{"formula": "N on O's site near the interface of amorphous Al2O3 on β-Ga2O3(-201)", "case": "at a depth of 3.3 Å inside the β-Ga2O3, measured from interface 1", "xc": "TASK", "remark": "one site in one model; the same calculation in HSE06 missed its lab check", "(+2/0) charge transition level above the VBM of β-Ga2O3 [eV]": 0.73, "(0/-1) charge transition level above the VBM of β-Ga2O3 [eV]": 2.06}